First-principles data

1. yttrium zirconium boride Y₂ZrB₆ in P6/mmm: r²SCAN spin polarization P of the electric current (P < 0 for minority spin) 0.00 %, ħω_p (minimum over directions) 4.61 eV, ħω_p (largest principal component) 5.04 eV, resistivity–mean free path product 13.6 10⁻¹⁶ Ω m², resistivity–mean free path product along the most favorable axis 12.4 10⁻¹⁶ Ω m², resistivity–mean free path product along the least favorable axis 16.7 10⁻¹⁶ Ω m²